At the PET-MAD-S 1.6 (machine-learned potential) level, a (11-20) slab of trigonal Mg6Pd2Cu (P-3m1) (thickness t = 6.9 Å) shows a surface energy σ of 0.93 J m-2. According to r2SCAN+D3(BJ), trigonal HfSnS2Te2 (P-3m1) has a lattice parameter along the a axis of 3.797 Å and a unit-cell edge length c of 12.66 Å.